Simulation summary

1. RbKOsO2F4 (space group Cm): HSEsol computed VBM–CBM gap 3.14 eV
2. KRhF6 (space group R-3): PBEsol net magnetization 0.25 μB per atom
3. Pb2FeNbO6 (space group Fm-3m): r²SCAN (remark: not the ground state) atomic volume 12.8 Å³/atom
4. Ta2Nb3Au (space group Cmmm): r²SCAN ΔHf -0.04 eV per atom